DFT results

Cs₂Ce₂MgSe₆ (C2/m, #12) was studied in r²SCAN+rVV10, where its conduction-band density-of-states effective mass equals 27 m_0, its effective conduction band density of states (300 K) equals 3.5e+21 per cm³, its energy distance from the lowest conduction band to the next equals 0.00 eV, its hole effective mass equals 2.8 m_0, its valence band DOS mass equals 7.4 m_0 and its effective density of states in the valence band at 300 K equals 5.1e+20 per cm³.
RbMn(CN)₃ (P2₁/c, #14) was studied in r2SCAN meta-GGA, where its bulk-to-shear modulus ratio equals 2.30, its longitudinal wave speed cL equals 3.99 km/s, its shear sound velocity equals 2.09 km/s, its average sound speed v_avg equals 2.34 km/s, its characteristic Debye temperature Θ equals 272 K and its minimum lattice contribution to the thermal conductivity equals 0.70 W/(m K).
Within r²SCAN+rVV10, SrZnSb₂ (I4/mmm, #139) is found to have a Fermi-level DOS including spin-orbit effects of 0.13 per eV per atom.
Within r2SCAN meta-GGA, Y₃Mg₃AgZn₂ (P6̄2m, #189) is found to have a bulk modulus B of 60 GPa.
Within r²SCAN shifted to the HSE06 gap + spin-orbit coupling, Ca2CdBiP (Cmc21) is found to have a refractive index in the long-wavelength limit of 3.38, an electronic dielectric constant of 11.4, a refractive index at a wavelength of 589 nm of 4.08, a long-wavelength birefringence of 0.295, a birefringence at a wavelength of 589 nm of 0.429 and a direct absorption onset at α = 1 μm⁻¹ of 0.94 eV.
Within r²SCAN+rVV10 shifted to the HSE06 gap, SrGdCuTe2Se (Cmcm) is found to have a na(589 nm) of 3.09, an index of refraction for b-polarized light (589 nm) of 3.31 and a refractive index along the c axis at 589 nm of 3.25.
La2CoGaO6 (R-3) was studied in r²SCAN+U, where its Co–O nearest-neighbor distance equals 1.92 Å, its Ga–O nearest-neighbor distance equals 1.96 Å and its La–O nearest-neighbor distance equals 2.44 Å.
Within r2SCAN meta-GGA, Zr2AlSe (Cmcm) is found to have a formation energy per atom of -1.0 eV per atom.